Computed values

PbSi3 (P-4m2) by MACE-MPA-0 (machine-learned potential) -> E_form 0.29 eV per atom
HgCoC4N4Se4 (I-4), -0.8% biaxial strain in the (001) plane by HISS (remark: doubtful: the k-points may have missed a band edge, or a crossing of bands) -> calculated band gap E_g 3.82 eV
C2N2 (Pbca) by PBEsol+D3(BJ) -> calculated band gap E_g 4.81 eV
Bi3AsS3 (P21/m) by PET-MAD-S 1.6 (machine-learned potential) -> volume 27.8 Å^3/atom
ordered K2CuP0.5Sb0.5 (Amm2) by DSH -> calculated direct gap E_g,dir 2.400 eV
Ag3PdLa4 (Pmm2), -0.75% (001) biaxial strain by SevenNet-l3i5 (machine-learned potential) -> ΔE vs. the undeformed cell 0.423 meV per atom, half-trace of the in-plane stress tensor (compression negative) -0.326 GPa
Pd7Co (Fm-3m), in the CoFe7 lattice by r2SCAN -> net magnetization 0.52 Bohr magnetons per atom
Cd2Zn2Se3Te (C2), -0.5% biaxial strain in the (001) plane by PBEsol -> hole effective mass (harmonic mean over directions) 0.172 m₀, ΔE vs. the undeformed cell 0.385 meV per atom, half-trace of the in-plane stress tensor (compression negative) -0.369 GPa
Mg2ScNbO6 (Fm-3m) by LDA -> E_form -2.74 eV per atom
La2S2HF (P-6m2), in the La2Se2HF lattice by PBEsol -> bulk modulus B 65 GPa
beta-gallium(II) sulfide by LDA -> calculated direct gap E_g,dir 1.537 eV [measured: smallest direct gap = 3.1 eV (hexagonal layered)]
ordered K0.75Na0.25Cl2F (I4/mmm) by HSE06 -> effective mass of electrons 0.62 m₀
PtZrHfS3Se3 (Cm) by TASK (remark: doubtful) -> Im(ñ) at 589 nm 0.882
Sr2Nb2O7 (Cmc21), -2.4% uniaxial strain along [001] by r2SCAN -> maximum first-shell bond length around oxygen 2.192 angstrom, mean transverse normal strain 0.678 %
IrCaNaH6 (P4/nmm), -0.8% (001) biaxial strain by BLYP -> calculated direct gap E_g,dir 3.483 eV
C14H9I (Pnma), at 1.5 GPa by r2SCAN+D3(BJ) (remark: doubtful: two programs disagree under rVV10) -> hole effective mass (harmonic mean over directions) 2.386 m₀
Cd2Cu2Ba2Te5 (C2/m) by AM05 -> calculated direct gap E_g,dir 0.661 eV
zinc silicate-V (Imma), -3% (001) biaxial strain by PBEsol -> calculated direct gap E_g,dir 2.462 eV [measured: unstrained Zn2SiO4 (willemite, R-3): band gap = 5.4 eV]
SbCr2AlO6 (R3) by r2SCAN+rVV10 -> volume 10.4 Å^3/atom
W2PbSrO8 (I-4), in the BaSrW2O8 lattice by TPSS -> effective mass of electrons 1.36 m₀
AlPdF6 (C2/m) by mTASK -> calculated band gap E_g 0.00 eV
As2PTe3 (P-3m1) by HSE06 -> calculated band gap E_g 0.00 eV
ZnHgMgS3 (P3m1) by PBEsol -> C13 44.05 GPa, C33 107.9 GPa, C44 17.08 GPa, ν_VRH 0.358, longitudinal wave speed c_L in a polycrystal 4.349 km s⁻¹, shear sound speed (polycrystalline) 2.045 km s⁻¹
Cu2UP2 (P-3m1), +0.75% (10-10) biaxial strain by PBEsol -> spin polarisation in the vicinity of the Fermi level 99.18 %, half-trace of the in-plane stress tensor (compression negative) 1.812 GPa